First-principles data

perovskite SrHfO3 with 1 Hf replaced by Sc and 1 O by F in a supercell of 8 formula units, lowest arrangement found, stress-free, space group P1, pseudocubic axes a ≤ b ≤ c, single domain at 0 K and fixed strain by GGA-PBEsol (remark: the same calculation in r2SCAN+rVV10 missed its lab check) → mean static permittivity 27.7, static permittivity along a 26.9, static permittivity along b 29.3, static permittivity along c 26.9
polar orthorhombic (Pca21) HfO2 with Y on 12.5% of the cation sites and compensating vacancies on 3.12% of the O sites, with the dopants filling adjacent cation planes in turn, normal to the polar phase's c axis, stress-free, Hf28Y4O62 cell by HSE (remark: a more distorted form of the stress-free polar phase is lower) → mean static permittivity (at fixed strain) 21.1, static permittivity along the long axis a (at fixed strain) 18.5, static permittivity along b (at fixed strain) 21.8, static permittivity along the polar axis c (at fixed strain) 23.1
Ce-doped tetragonal ZrO2 (P42/nmc) with 12.5% of the cation sites substituted, clamped to the polar phase's (111) plane at +2% biaxial strain, in its own lowest orientation, one quasi-random Zr28Ce4O64 cell by r²SCAN (remark: the same calculation in r2SCAN+rVV10 missed its lab check; the tetragonal cell is distorted, and is tetragonal only on average) → mean static permittivity (at fixed strain) 55.6, static permittivity normal to the film (at fixed strain, with its fourfold axis at about 55° to the film's normal) 32.9, lowest principal static permittivity (at fixed strain) 20.5, middle principal static permittivity (at fixed strain) 38.5, highest principal static permittivity (at fixed strain) 107.9
monoclinic (P21/c) Hf0.5Zr0.5O2 with Gd on 6.25% of the cation sites and compensating vacancies on 1.56% of the O sites, clamped to the polar phase's (001) plane at +2% biaxial strain, in its own lowest orientation, one quasi-random Hf15Zr15Gd2O63 cell by GGA-PBEsol (remark: not checked against measurements) → mean static permittivity (at fixed strain) 19.1, static permittivity normal to the film (at fixed strain, with its long axis in the film's plane and its twofold axis in the film's plane) 21.5, mean optical permittivity 5.03, lowest principal static permittivity (at fixed strain) 16.5, middle principal static permittivity (at fixed strain) 19.3, highest principal static permittivity (at fixed strain) 21.5
vacancy-compensated Dy-doped ZrO2 (monoclinic, P21/c) with 18.8% Dy on cation sites and 4.69% vacancies on O sites, stress-free, one quasi-random Zr26Dy6O61 cell by DFT-LDA → mean static permittivity (at fixed strain) 18.5, lowest principal static permittivity (at fixed strain) 16.4, middle principal static permittivity (at fixed strain) 18.9, highest principal static permittivity (at fixed strain) 20.2
vacancy-compensated Mg-doped ZrO2 (monoclinic, P21/c) with 6.25% Mg on cation sites and 3.12% vacancies on O sites, clamped to the polar phase's (001) plane at 0% biaxial strain, in its own lowest orientation, one quasi-random Zr30Mg2O62 cell by r²SCAN (remark: not checked against measurements) → mean static permittivity (at fixed strain) 19.2, static permittivity normal to the film (at fixed strain, with its long axis along the film's normal and its twofold axis in the film's plane) 16.6, mean optical permittivity 4.72, lowest principal static permittivity (at fixed strain) 16.4, middle principal static permittivity (at fixed strain) 20.3, highest principal static permittivity (at fixed strain) 20.8
perovskite SrHfO3, (110) film at -2% biaxial strain, space group Pnma, pseudocubic axes a ≤ b, single domain at 0 K and fixed strain by r2SCAN+rVV10 with PBEsol's Born charges and ε∞ (remark: not checked against measurements) → mean static permittivity 23.8, static permittivity normal to the film 28.0, static permittivity along a 25.1, static permittivity along b 25.1, static permittivity along c 21.3
Gd,Sc-codoped polar orthorhombic (Pca2_1) ZrO2 with Gd on 6.25% and Sc on 6.25% of the cation sites and compensating vacancies on 3.12% of the O sites, stress-free, one quasi-random Zr28Gd2Sc2O62 cell by GGA-PBEsol (remark: a more distorted form of the stress-free polar phase is lower) → mean static permittivity (at fixed strain) 27.6, static permittivity along the long axis a (at fixed strain) 22.7, static permittivity along b (at fixed strain) 27.5, static permittivity along the polar axis c (at fixed strain) 32.6